When CdZn2Li3Rb3S6 [F222, #22] is calculated with PET-MAD-S 1.6 (machine-learned potential), the bulk modulus B is 30 GPa.
When Ag3CuPt6Ti2 [Cm, #8] is calculated with PET-OMAD-S (machine-learned potential), the bulk modulus B is 193 GPa.
When CdS (hexagonal, P63mc) is measured, the bulk modulus is 61.4 GPa (single crystal, 293 K, Reuss value from single-crystal elastic constants). We ran PET-OMat-S (machine-learned potential) on zinc-blende CdS and found that its bulk modulus B is 54 GPa.
We ran EAM (force field) on Pd3Cu5Co [Imm2, #44] and found that its bulk modulus B is 138 GPa.
We ran DFT (PBEsol) on CuFrO2 [Cmcm, #63] and found that its bulk modulus B is 33 GPa.
We ran DFT (PBEsol) on Li4ZnN2 [R-3m] and found that its bulk modulus B is 69 GPa.
When MnP-type PdSi is calculated with DFT (PBEsol), the bulk modulus B is 171 GPa.
We ran MACE-MPA-0+D3(BJ) (machine-learned potential) on Al2GaInS4Se2 [Cm, #8] and found that its bulk modulus B is 30 GPa.
When K4Cs4TeSe3 [I4mm, #107] is calculated with DFT (r2SCAN), the bulk modulus B is 15 GPa.
When Ti2ZrHfAs2 [I4mm, #107] is calculated with DFT (PBEsol), the bulk modulus B is 152 GPa.
When NiCu3Co [Cm, #8] is calculated with DFT (r2SCAN), the bulk modulus B is 175 GPa.
We ran MACE-MPA-0 (machine-learned potential) on Cu2Al2Ti [R-3m, #166] and found that its bulk modulus B is 106 GPa.
When LuYCl2Br4 [C2, #5] is calculated with PET-MAD-S 1.6+D3(BJ) (machine-learned potential), the bulk modulus B is 11 GPa.
We ran EAM (force field) on Ta5Mo4Pt [P4/mmm] and found that its bulk modulus B is 209 GPa.
We ran hybrid DFT (HSE06) on Yb2H2BrCl [P4mm, #99] and found that its bulk modulus B is 18 GPa.
When Zn2Rh2MgLi [P1, #1] is calculated with PET-MAD-S 1.6 (machine-learned potential), the bulk modulus B is 107 GPa.